crystal & system & method & remark & Bader effective charge of hafnium in the ground state [e] & Bader charge of Hf with the core hole (hole charge included) [e] & highest minus lowest initial-state Hf 4f7/2 core-level shift (CLS) among like atoms [eV] \\
\hline
HfO2(-111) (monoclinic, hydroxylated, 2.3 terminal OH nm⁻² + 2.3 bridging OH nm⁻²) & surface Hf atom (bonded to 6 O, and to N of the adsorbate; 1.8 Å below the adsorbate-free surface's top heavy atom; one of 2 alike) beside the adsorbed product of the step O-H* + Zr(NMe2)4 → O-Zr(NMe2)3* + HNMe2, adsorbed at a surface density of 0.76 × 10¹⁴ per cm² & r2SCAN on r2SCAN+rVV10 geometries & the product may have lower forms & 2.64 & 2.76 & 0.06 \\